Simulation summary

compound; symmetry; system; method; remark; result
Pt2MnZr; Pmmm, #47; -; SevenNet-l3i5 (machine-learned potential); not the ground state; bulk modulus 182 GPa
CuO2F; C222_1, #20; same cell size and shape as AuO2F; r2SCAN; -; calculated smallest direct gap 0.715 eV